| Formula | Case | Functional | Remark | Solute binding energy relative to a substitutional site in bulk TiN, negative if bound [eV] |
|---|---|---|---|---|
| Si substituting for Ti at the Σ5 (310)[001] symmetric tilt grain boundary in rock-salt TiN | Ti substitutional site, 1.1 Å off the boundary plane, 1 solute/0.57 nm² | r²SCAN | not checked against measurements | -0.22 |